Crystal  Symmetry  System  Theory  Remark  Isotropic ¹⁷O hyperfine coupling a [MHz]  Axial ¹⁷O hyperfine coupling b (A∥ = a + 2b) [MHz]  Quadrupole coupling eQVzz/h of ¹⁷O [MHz]  Net spin on the atom (in its Voronoi cell) [electrons]
monoclinic HfO₂  P2₁/c  Ir incorporated on the Hf sublattice (Ir_Hf), charge +2, spin 3/2, about C1 symmetry, nucleus: O with 1 Ir at 1.86 Å and 2 Hf at 2.17 to 2.23 Å, 1.86 Å from the atom with the most spin  DD-PBE0 on HSE06 geometries  the ground state is unsure  -8.18  8.58  -5.34  0.292